Compound, Symmetry, Case, Theory, Remark, Result
Si-I, -, "complex of a substitutional C dopant and the H interstitial, charge 0, spin 1/2, about C3v symmetry, nucleus: Si with 4 Si at 2.31 to 2.35 Å, 2.31 Å from the atom with the most spin, mean of 3 alike", DD-PBE0 on HSE06 geometries, the isotropic part lacks core polarization, isotropic ²⁹Si hyperfine parameter A_iso 11.9 MHz; anisotropic ²⁹Si hyperfine constant b (A∥ = a + 2b) 0.93 MHz
zinc-blende SiGe, F4̄3m, "complex of the H interstitial and the O interstitial, an ordered alloy, charge 0, spin 1/2, about Cs symmetry, nucleus: Si with 4 Ge at 2.40 Å, 5.98 Å from the atom with the most spin", DD-PBE0 on HSE06 geometries, this charge is never the stable one; the isotropic part lacks core polarization, isotropic ²⁹Si hyperfine parameter A_iso -25.2 MHz; anisotropic ²⁹Si hyperfine constant b (A∥ = a + 2b) -2.64 MHz
gaseous LaCl2I, -, name: dichloroiodolanthanum, B2GP-PLYP-D3(BJ)//ωB97X-D3(BJ), not checked against measurements, adiabatic ionization potential 9.08 eV; adiabatic electron affinity 1.64 eV
COS adsorbed at the bare (0001) face of α-Al₂O₃, -, "coverage 0.73 × 10¹⁴ cm⁻², molecular state", r2SCAN+rVV10, -, "sum of the net atomic Bader charges over the adsorbate -0.31 e; adsorption-induced change in vacuum level, ΔE_vac 0.23 eV"
the reaction Ru(C2H5)Cp(CO)2* → Ru(cyclo[CCHCHCHCH])(C2H5)(CO)2* + H* on Ru(10-15) precovered with 8.9 NH per nm², -, 1.69 nm² cell, harmonic transition-state theory on RPBE//rev-vdW-DF2, "may be too fast, as any rise to the separated fragments isn't counted; the reactant is unbound in this method, so this means little", log10 k_fwd (s⁻¹) at 200 °C 4.3; log10 k_fwd (s⁻¹) at 300 °C 5.9; log10 k_fwd (s⁻¹) at 400 °C 7.1
perovskite SrTiO3 with 3 Ca for Sr in 8 formula units, -, "one quasi-random cell, stress-free, space group Pm", r2SCAN+rVV10, not checked against measurements, effective number of nearest neighbors around Sr 10.2; largest deviation of Sr from its ideal lattice site 0.12 Å; average Ti–ligand bond length 1.948 Å; smallest nearest-neighbor distance around Ti 1.869 Å; effective number of nearest neighbors around Ti 5.9; largest deviation of Ti from its ideal lattice site 0.10 Å
"clean Si(001)-2×1, strained by −1.5% in its plane", -, "reaction As (adatom) + Si (top layer) → As (top layer) + Si (adatom) (incorporation of an adatom), 2.29 nm² cell", rev-vdW-DF2//r2SCAN+rVV10, not checked against measurements, incorporation energy (negative if favourable) -0.39 eV
PdHg, P213, r2SCAN structure, DFT-r2SCAN, -, average Fermi velocity 7.15 ×10⁵ m/s
Lu-rich antiphase boundary on (1 0 0) with displacement vector 1/2[1 -1 0] in L12 Al3Lu, -, -, RPBE, not checked against measurements, antiphase boundary energy at the chemical potential of elemental Al 0.858 J/m^2
Ir, Fm-3m, "free-standing 3.08 nm thick (100) film, 16 atomic layers, 300 K, current along [011]", PBEsol + non-self-consistent spin-orbit coupling on rescaled r2SCAN geometries, not checked against measurements, G_ball/W 59.5 G₀/nm; ballistic Landauer conductance per cross-sectional area G/A 1.50 ×10¹⁵ S/m²; ballistic conductance per unit area relative to bulk 0.775; (σ/τ)/(σ/τ)_bulk at equal constant τ 0.649
N at the Σ13(510)[001] symmetric tilt GB in bcc Mo, -, "interstitial segregant, 3.95 atoms/nm² of boundary", r2SCAN + Landauer transport, this method missed its lab check on pure metals' clean boundaries; may not be converged, solute contribution to the specific grain boundary resistance 0.295 fΩ m²; RA 0.883 fΩ m²; electron reflection coefficient R (mean) 52.2 %; Landauer conductance per unit area 0.5908 ×10¹⁵ S/m²
α-cristobalite SiO2(101) with 4.9 single silanols per nm², -, "band of the O-H stretch of weakly hydrogen-bonded OH bonded to Si (2 modes per cell) at the reacting site after the step O-H* + Si(nPr)(OMe)3 → O-Si(nPr)(OMe)2* + MeOH, 1.6 nm² cell", rev-vdW-DF2, such values missed their lab check in r2SCAN+rVV10; the product may have lower forms, mean harmonic wavenumber weighted by IR intensity 3577 1/cm
clean (111) surface of copper, -, "reaction [C6H4N3]* + Hf(NMe2)4 → NMe2* + [C6H4N3]Hf(NMe2)3* (Hf(NMe2)4 = tetrakis(dimethylamido)hafnium) at a full inhibitor layer of benzotriazole (bound by benzotriazole → C6H4N3* + ½ H2; 4.7 per nm²), less one molecule per cell,, 1.48 nm² supercell, gas pressure 10 Pa", transition-state theory on rev-vdW-DF2//r2SCAN+rVV10, "not checked against measurements; an unconfirmed saddle; the product can fall back, so it assumes a further step that takes 1 s; with estimated vibrations", "log10 of net reaction events per site per second at 150 °C, disregarding competing reactions -30.4; log10 of net reaction events per site per second at 250 °C, disregarding competing reactions -28.1; log10 of net reaction events per site per second at 350 °C, disregarding competing reactions -26.6"
a-InGaZnO (In:Ga:Zn = 2:2:1), -, "In atom (neighbours O at 2.09, 2.12, 2.13, 2.15, 2.24 and 2.32 Å; nearest metal Ga at 2.96 Å), pristine, quenched model 5", r2SCAN ΔSCF, not checked against measurements; a learned potential made the glass, In 3d BE shift vs. mean In BE of the defect-free film -0.46 eV
"H atom transfer from adsorbed AlH₂(CH₃) to the Al-terminated Al₃Ta(110) surface, leaving AlH(CH₃)*", -, -, harmonic transition-state theory on rev-vdW-DF2, this method missed its lab check on barriers, log10 k_fwd (s⁻¹) at 200 °C 6.4; log10 k_fwd (s⁻¹) at 300 °C 7.8; log10 k_fwd (s⁻¹) at 400 °C 8.7; log10 of the fraction of gas-phase collisions with the surface that lead to reaction at 300 °C 0.0
beta-Si₃N₄, P6₃/m, "interstitial N, charge +1, C1 symmetry, atom: the defect's N, with 1 N and 2 Si as neighbours", DFT-r2SCAN, the structure may be metastable in r2SCAN, Einstein frequency along the stiffest axis (all other atoms fixed) 1219 1/cm; single-atom vibrational frequency along the axis of intermediate stiffness with all other atoms frozen 673 1/cm; lowest vibrational wavenumber from the single-atom partial Hessian (all other atoms frozen) 387 1/cm
gas-phase dissociative ionization e⁻ + SnCl2(NEtMe) → SnCl2 + NEtMe⁺ (rearranged) + 2 e⁻, -, -, r2SCAN-D4//ωB97X-D3(BJ), not checked against measurements, thermodynamic threshold (T = 0 K) 6.45 eV
gas-phase ligand exchange InCp + AlCl3 → InCl + AlCpCl2, -, -, r2SCAN-D4//ωB97X-D3(BJ), not checked against measurements, enthalpy of reaction at 298 K 26.1 kJ/mol
zinc-blende AlP, F4̄3m, "F interstitial, each chemical potential set to the energy per atom of the pure element", rev-vdW-DF2 with HSE06 band edges, a lower state may be missing; not checked against measurements, E_form (E_F at midgap) -2.54 eV; favored charge state for the Fermi level at the gap center -1 e
"hydroxylated monoclinic ZrO₂(1̄11) with 4.5 μ-OH per nm², after adsorbing 6.0 HF/nm²", -, "periodic surface cell, 1.33 nm² in area", r2SCAN+rVV10, "a rebuilt layer, which a real surface needn't reach", "pre-modification mean Bader charge, lifted surface O bonded to 2 added H -1.35 e; post-modification mean Bader charge, lifted surface O bonded to 2 added H -1.22 e; ⟨d(O–Zr)⟩ before modification (unbroken back bonds, lifted surface O bound to 2 added H) 2.266 Å; d_avg of uncleaved oxygen–zirconium back bonds once the surface is modified (lifted surface O carrying 2 added H) 2.338 Å"
reaction Mo((CH3)3CN)(NH)* → Mo((CH3)3CNH)N* on Mo/N-terminated β-Mo2N(001), -, -, RPBE//rev-vdW-DF2, the program warned about an electronic state, activation energy (E_a) relative to the adsorbed reactant state 2.94 eV
β-Ga₂O₃, -, "complex of a C dopant on an O site and the H interstitial, charge 0, spin 1/2, on the O site with 3 Ga at a mean 1.91 Å, about Cs symmetry, nucleus: Ga with 4 O at 1.83 to 1.87 Å, 3.51 Å from the atom with the most spin, mean of 2 alike", r2SCAN on HSE06 geometries, "this charge is never the stable one; the sign means little, as η is near 1", ⁶⁹Ga quadrupolar coupling constant C_Q 13.3 MHz
clean (0001) surface of cobalt, -, "reaction HfI4 → HfI3* + I*, 0.84 nm² supercell, gas pressure 10 Pa", transition-state theory on rev-vdW-DF2//r2SCAN+rVV10, this method missed its lab check on sticking probabilities, "Arrhenius activation energy referenced to the adsorbed state at 250 °C 0.31 eV; log10 k_fwd (k_fwd in s⁻¹, adsorbed reactant) at 250 °C 9.2; log10(k_rev/s⁻¹) at 250 °C 10.2; log₁₀ of the forward reaction rate per surface site (s⁻¹) at 250 °C, back reaction ignored 3.9"
the gas-phase dissociative electron attachment e⁻ + SiH(NHMe) → Si(NHMe) + H⁻, -, -, ωB97M-V//ωB97X-D3(BJ), not checked against measurements, thermodynamic threshold (T = 0 K) 2.50 eV